DFT results

compound & case & theory & remark & avg. bond length (stretching bonds) [Å] \\
\hline
alpha-cristobalite SiO$_{2}$ (101) surface carrying 4.9 × 10¹⁴ single silanols/cm² & band of the Si-O stretch of OH bonded to Si (one mode per cell) at the reacting site after the step O-HfCl3* + H2S → O-HfCl2(SH)* + HCl (earlier: HfCl4 binds at O-H and loses Cl as HCl), 1.6 nm² cell & PBEsol & the product may have lower forms & 1.624 \\